- cation–anion co-doped tetragonal HfO2 (P42/nmc) with Ta on 6.25% of cation sites and N on 3.12% of anion sites, fully relaxed, single Hf30Ta2O62N2 SQS: DFT-HSE06 (remark: not checked against measurements; the tetragonal cell is distorted, and is tetragonal only on average) average high-frequency dielectric constant ε∞ 4.50
- tetragonal (P42/nmc) ZrO2 with La on 6.25% of the cation sites and compensating vacancies on 1.56% of the O sites, clamped to the polar phase's (001) plane at -1% biaxial strain, in its own lowest orientation, one quasi-random Zr30La2O63 cell: r²SCAN+rVV10 (remark: not checked against measurements) average high-frequency dielectric constant ε∞ 5.04
- tetragonal (P42/nmc) ZrO2 with B on 6.25% of the cation sites and compensating vacancies on 1.56% of the O sites, stress-free, one quasi-random Zr30B2O63 cell: r²SCAN+rVV10 (remark: not checked against measurements; the tetragonal cell is distorted, and is tetragonal only on average) average high-frequency dielectric constant ε∞ 4.92
- (Al, Ta)-codoped t-HfO2 (P42/nmc) with dopants on 6.25% and 6.25% of cation sites, respectively, film constrained in plane to the (001) net of the polar phase, biaxially strained by 0%, own lowest-energy orientation, alloy modeled by one Hf28Al2Ta2O64 SQS: DFT-r2SCAN (remark: not checked against measurements; the tetragonal cell is distorted, and is tetragonal only on average) average high-frequency dielectric constant ε∞ 4.60
- Ba-doped tetragonal (P42/nmc) HfO2 with Ba on 3.12% of cation sites and compensating vacancies on 1.56% of O sites, film constrained in plane to the (111) net of the polar phase, biaxially strained by 0%, own lowest-energy orientation, alloy modeled by one Hf31BaO63 SQS: DFT-PBEsol (remark: not checked against measurements; the tetragonal cell is distorted, and is tetragonal only on average) average high-frequency dielectric constant ε∞ 5.16
- polar Pca2₁ phase of HfO2 with 9.38 cat.% Ca and compensating vacancies on 4.69% of O sites, fully relaxed, single Hf29Ca3O61 SQS: r²SCAN+rVV10 (remark: not checked against measurements; the polar phase is strongly distorted; a more distorted form of the stress-free polar phase is lower) average high-frequency dielectric constant ε∞ 4.54
- Ti-doped tetragonal HfO2 (P42/nmc) with 6.25% of the cation sites substituted, film constrained in plane to the (001) net of the polar phase, biaxially strained by 0%, own lowest-energy orientation, alloy modeled by one Hf30Ti2O64 SQS: DFT (LDA) (remark: not checked against measurements; the tetragonal cell is distorted, and is tetragonal only on average) average high-frequency dielectric constant ε∞ 5.26
- polar Pca2₁ phase of HfO2 with 3.12 cat.% Ca and compensating vacancies on 1.56% of O sites, fully relaxed, single Hf31CaO63 SQS: DFT-HSE06 (remark: not checked against measurements) average high-frequency dielectric constant ε∞ 4.36
- polar Pca2₁ phase of ZrO2 with 18.8 cat.% Yb and compensating vacancies on 4.69% of O sites, fully relaxed, single Zr26Yb6O61 SQS: DFT-r2SCAN (remark: not checked against measurements; the polar phase is strongly distorted) average high-frequency dielectric constant ε∞ 4.78
- monoclinic (P21/c) ZrO2 with Al on 9.38% of the cation sites and V on 9.38% of the cation sites, stress-free, one quasi-random Zr26Al3V3O64 cell: DFT-r2SCAN (remark: not checked against measurements) average high-frequency dielectric constant ε∞ 4.95
- Hf0.5Zr0.5O2:Fe (18.8 cat%) in the monoclinic P21/c phase with compensating V_O on 4.69% of sites, fully relaxed, single Hf13Zr13Fe6O61 SQS: r²SCAN+rVV10 (remark: not checked against measurements; an electronic state is unsure) average high-frequency dielectric constant ε∞ 4.94
- Y–Gd co-doped polar o-phase Hf0.5Zr0.5O2 (Pca2_1) with Y on 3.12% and Gd on 3.12% of cation sites, compensated by vacancies on 1.56% of O sites, fully relaxed, single Hf15Zr15YGdO63 SQS: DFT-HSE06 (remark: not checked against measurements) average high-frequency dielectric constant ε∞ 4.49
- monoclinic (P21/c) ZrO2 with Sr on 3.12% of the cation sites and W on 3.12% of the cation sites, stress-free, one quasi-random Zr30SrWO64 cell: r²SCAN+rVV10 (remark: not checked against measurements) average high-frequency dielectric constant ε∞ 4.94
- polar Pca2₁ phase of Hf0.5Zr0.5O2 with 12.5 cat.% Sc and compensating vacancies on 3.12% of O sites, fully relaxed, single Hf14Zr14Sc4O62 SQS: DFT-r2SCAN (remark: not checked against measurements) average high-frequency dielectric constant ε∞ 4.78
- ZrO2 with the monoclinic P21/c structure and 25% cationic substitution by Ti, fully relaxed, single Zr24Ti8O64 SQS: DFT-HSE06 (remark: not checked against measurements) average high-frequency dielectric constant ε∞ 4.79
- Si-doped tetragonal ZrO2 (P42/nmc) with 6.25% of the cation sites substituted, film constrained in plane to the (001) net of the polar phase, biaxially strained by -3%, own lowest-energy orientation, alloy modeled by one Zr30Si2O64 SQS: r²SCAN+rVV10 (remark: not checked against measurements; the tetragonal cell is distorted, and is tetragonal only on average) average high-frequency dielectric constant ε∞ 4.93
- tetragonal (P42/nmc) ZrO2 with Y on 12.5% of the cation sites and compensating vacancies on 3.12% of the O sites, clamped to the polar phase's (111) plane at +2% biaxial strain, in its own lowest orientation, one quasi-random Zr28Y4O62 cell: DFT-PBEsol (remark: not checked against measurements; the tetragonal cell is distorted, and is tetragonal only on average) average high-frequency dielectric constant ε∞ 5.34
- polar Pca2₁ phase of HfO2 with 12.5 cat.% B and compensating vacancies on 3.12% of O sites, fully relaxed, single Hf28B4O62 SQS: DFT (LDA) (remark: not checked against measurements) average high-frequency dielectric constant ε∞ 4.79
- monoclinic P21/c HfO2 with 12.5% of the cation sites substituted by W and 6.25% left vacant for charge compensation, fully relaxed, single Hf26W4O64 SQS: DFT-r2SCAN (remark: not checked against measurements) average high-frequency dielectric constant ε∞ 4.68
- tetragonal (P42/nmc) HfO2 with Cd on 6.25% of the cation sites and compensating vacancies on 3.12% of the O sites, stress-free, one quasi-random Hf30Cd2O62 cell: DFT-PBEsol (remark: not checked against measurements; the tetragonal cell is distorted, and is tetragonal only on average) average high-frequency dielectric constant ε∞ 5.11
- Hf0.5Zr0.5O2:Be (9.38 cat%) in the monoclinic P21/c phase with compensating V_O on 4.69% of sites, fully relaxed, single Zr15Hf14Be3O61 SQS: r²SCAN+rVV10 (remark: not checked against measurements) average high-frequency dielectric constant ε∞ 4.48
- Ti-doped tetragonal Hf0.5Zr0.5O2 (P42/nmc) with 12.5% of the cation sites substituted, fully relaxed, single Hf14Zr14Ti4O64 SQS: DFT-PBEsol (remark: not checked against measurements; the tetragonal cell is distorted, and is tetragonal only on average) average high-frequency dielectric constant ε∞ 5.52
- ZrO2:Fe (12.5 cat%) in the monoclinic P21/c phase with compensating V_O on 3.12% of sites, fully relaxed, single Zr28Fe4O62 SQS: DFT-r2SCAN (remark: not checked against measurements) average high-frequency dielectric constant ε∞ 5.02
- polar orthorhombic (Pca21) HfO2 with Dy on 18.8% of the cation sites and compensating vacancies on 4.69% of the O sites, stress-free, one quasi-random Hf26Dy6O61 cell: DFT-r2SCAN (remark: not checked against measurements; the polar phase is strongly distorted) average high-frequency dielectric constant ε∞ 4.55
- tetragonal (P42/nmc) ZrO2 with Ge on 6.25% of the cation sites, clamped to the polar phase's (111) plane at 0% biaxial strain, in its own lowest orientation, one quasi-random Zr30Ge2O64 cell: DFT (LDA) (remark: not checked against measurements) average high-frequency dielectric constant ε∞ 5.51
- ZrO2 with the monoclinic P21/c structure and 6.25% cationic substitution by Sn, fully relaxed, single Zr30Sn2O64 SQS: DFT (LDA) (remark: not checked against measurements) average high-frequency dielectric constant ε∞ 5.28
- polar orthorhombic (Pca21) HfO2 with Pr on 12.5% of the cation sites and compensating vacancies on 3.12% of the O sites, stress-free, one quasi-random Hf28Pr4O62 cell: r²SCAN+rVV10 (remark: not checked against measurements; the polar phase is strongly distorted) average high-frequency dielectric constant ε∞ 4.65
- (Al, Ta)-codoped t-Hf0.5Zr0.5O2 (P42/nmc) with dopants on 3.12% and 3.12% of cation sites, respectively, fully relaxed, single Hf15Zr15AlTaO64 SQS: DFT-PBEsol (remark: not checked against measurements; the cell is held, and may deform if free) average high-frequency dielectric constant ε∞ 5.34
- yttrium and niobium co-doped ZrO2, monoclinic P21/c polymorph, 6.25% and 6.25% of cation sites respectively, fully relaxed, single Zr28Y2Nb2O64 SQS: DFT-PBEsol (remark: not checked against measurements) average high-frequency dielectric constant ε∞ 5.36
- monoclinic (P21/c) Hf0.5Zr0.5O2 with Ga on 12.5% of the cation sites and compensating vacancies on 3.12% of the O sites, stress-free, one quasi-random Hf14Zr14Ga4O62 cell: DFT-r2SCAN (remark: not checked against measurements) average high-frequency dielectric constant ε∞ 4.57
- yttrium and molybdenum co-doped ZrO2, monoclinic P21/c polymorph, 12.5% and 6.25% of cation sites respectively, fully relaxed, single Zr26Y4Mo2O64 SQS: r²SCAN+rVV10 (remark: not checked against measurements) average high-frequency dielectric constant ε∞ 5.02
- polar Pca2₁ phase of ZrO2 with 6.25 cat.% Pr and compensating vacancies on 1.56% of O sites, fully relaxed, single Zr30Pr2O63 SQS: DFT (LDA) (remark: not checked against measurements) average high-frequency dielectric constant ε∞ 5.44